{"compound": "V_O near the a-SiO₂/β-Ga₂O₃(2̄01) interface", "system": "1.7 Å into β-Ga₂O₃ from interface 1, site bonded to 3 Ga", "method": "HSE06 hybrid DFT", "remark": "one site in one model; a nearby site is lower; a lower state of another sort isn't counted; not converged with the cell's size; this method missed its lab check", "transition level above valence band of β-Ga2O3 (+2/0) [eV]": 3.00, "transition level below conduction band of β-Ga2O3 (+2/0) [eV]": 1.20, "transition level above valence band of amorphous SiO2 (+2/0) [eV]": 3.85, "transition level below conduction band of amorphous SiO2 (+2/0) [eV]": 3.63}